DFT results

Compound & Case & Theory & Result \\
\hline
gaseous W(OH)4 & name: tetrahydroxotungsten & ωB97M-V//ωB97X-D3(BJ) & W 5d contribution to the orbital from which the electron is removed in vertical ionisation 69 %; W 6s contribution to the orbital from which the electron is removed in vertical ionisation 24 %; O 2p contribution to the orbital from which the electron is removed in vertical ionisation 6 %; hole-orbital RMS radius (vertical ionisation) 1.4 angstrom \\
gaseous W(CO)4(PF3) & name: tetracarbonyl(trifluorophosphine)tungsten & ωB97M-V//ωB97X-D3(BJ) & W 5d contribution to the orbital from which the electron is removed in vertical ionisation 65 %; O 2p contribution to the orbital from which the electron is removed in vertical ionisation 21 %; C 2p contribution to the orbital from which the electron is removed in vertical ionisation 12 %; hole-orbital RMS radius (vertical ionisation) 1.9 angstrom \\